Calculated properties

At the LAK on r2SCAN geometries level, an O atom (bonded to 3 In; 3.61 Å from the defect) at an O vacancy (charge +2; the missing O was bonded to 2 In and 1 Ga; nearest metals In at 2.1 Å, Ga at 2.4 Å, In at 2.8 Å, In at 3.1 Å and In at 3.5 Å) in amorphous In-Ga oxide (In:Ga = 3:1) (remark: such values missed their lab check; a learned potential made the glass; includes a lasting rearrangement of the glass) shows a quadrupole coupling C_Q of ¹⁷O of 5.41 MHz.
According to LDA, rutile TiO2 with 2 Y for Ti and 1 O vacancy in 8 formula units (lowest arrangement found, (001) film at -2% biaxial strain, space group C2, the ideal rutile cell's axes a ≤ b) (remark: the same calculation in PBEsol on the r2SCAN+rVV10 structure missed its lab check; its symmetry isn't settled) has an optical permittivity along a of 5.49, an optical permittivity along b of 5.49 and an optical permittivity along c of 6.02.
According to PBE0-D3(BJ), the gas-phase reaction [Cu(Me-amd)]2 → 2 Cu(Me-amd) (Me-amd: N,N'-dimethylacetamidinato) (remark: not checked against measurements) has a dissociation enthalpy at 298 K of 413.0 kJ/mol and a reaction entropy at 298 K and 1 bar of 234 J/(mol K).
At the DD-r2SCAN level, the N–vacancy pair in germanium-I (net spin 1 μB at charge 0 and 0 μB at charge -1) (remark: the spin is unsure; a lower electronic state was found; depends on the cell's size; such values missed their lab check) shows a relaxation energy (charge 0, from the geometry of charge -1) of 0.08 eV, a Huang Rhys factor (charge 0, from the geometry of charge -1) of 7.7, an effective phonon energy (charge 0, along the 0/-1 configuration coordinate) of 11 meV, a relaxation energy (charge -1, from the geometry of charge 0) of 0.12 eV, a Huang Rhys factor (charge -1, from the geometry of charge 0) of 9.6 and an effective phonon energy (charge -1, along the 0/-1 configuration coordinate) of 12 meV.
According to r2SCAN+rVV10, an K adatom on substrate-free graphene with a 5/7-ring tilt grain boundary of misorientation 21.8° (remark: not checked against measurements) has a barrier to pass through the sheet from where it lands of 13.76 eV.
At the r2SCAN+rVV10 level, the band of the antisymmetric Si-N stretch of NH bonded to two Si (one mode per cell) on amorphous Si3N4 with 4.3 NH2 and 4.3 NH per nm² (1.2 nm² cell) (remark: not checked against measurements; one small patch, and a learned potential made the glass) shows an infrared intensity (per cell, field normal to the surface) of 0.0 km/mol.
According to r2SCAN+rVV10//rev-vdW-DF2, the reaction Ti(CH3)* + H* → Ti* + CH4* on Si-terminated C49-TiSi2(021) (axes a < c < b) (remark: this method puts whole depositions too far uphill) has a reaction energy (each species adsorbed separately) of 0.33 eV.
According to PBEsol, C segregated at the Σ9 (221)[1-10] symmetric tilt grain boundary in bcc Mo (one solute atom per 0.89 nm²) (remark: only its sign in r2SCAN was checked against measurements) has a Rice-Wang change in the work of separation per solute atom (negative if embrittling) (solute left where the cleavage finds it) of 0.64 eV.